Calculated properties

With AM05, we obtain for Ba$_2$Y$_2$O$_5$ (space group C2/m, no. 12) a mean electron effective mass of 0.69 m_e.
With PBEsol, we obtain for BeZn$_3$S$_2$Se$_2$ (space group Cmm2, no. 35) a mean electron effective mass of 0.19 m_e.
With PBEsol, we obtain for MgCd2ZnTe4 (space group Pmm2) a mean electron effective mass of 0.09 m_e.
With r²SCAN, we obtain for KNaH$_4$N$_2$ (space group Pm, no. 6) a mean electron effective mass of 0.45 m_e.
Calculations on AgCuIn$_2$S$_4$ (space group I-42m, no. 121) with HSE06 yield a mean electron effective mass of 0.15 m_e.
With TASK, we obtain for Mg$_5$OTe$_4$ (space group I-4m2, no. 119) a mean electron effective mass of 0.58 m_e.
With LAK, we obtain for Cs$_2$KIrBr$_6$ (space group Fm-3m, no. 225) a mean electron effective mass of 0.67 m_e.
Calculations on Rb2PdF2IBr (space group Pm) with r2SCAN+D3(BJ) yield a mean electron effective mass of 1.00 m_e.
Calculations on Ag$_2$Pb$_2$Se$_3$ (space group C2/m, no. 12) with r²SCAN yield a mean electron effective mass of 0.20 m_e.
With r2SCAN+D3(BJ), we obtain for RbNaMgO$_2$ (space group C2/c, no. 15) a mean electron effective mass of 0.37 m_e.
Calculations on InSeI (space group C2/m, no. 12) with LDA (remark: doubtful: it relaxed to a cell whose proportions differ from the given one's by over 8%) yield a mean electron effective mass of 0.14 m_e.
Calculations on Mg$_3$ZnSeTe$_3$ (space group Pm, no. 6) with PBEsol yield a mean electron effective mass of 0.15 m_e.
With r²SCAN, we obtain for HfPt$_2$O$_6$ (space group P-31m, no. 162) (remark: doubtful) a mean electron effective mass of 0.80 m_e.
Calculations on PbTiTeO$_6$ (space group P312, no. 149) with mBJ yield a mean electron effective mass of 1.16 m_e.
Calculations on ordered Sb$_2$Se$_{0.5}$Te$_{2.5}$ (space group C2/m, no. 12) with HLE17 yield a mean electron effective mass of 0.13 m_e.
With r²SCAN, we obtain for Pb$_4$O$_2$SBr$_2$ (space group C2/m, no. 12) a mean electron effective mass of 0.29 m_e.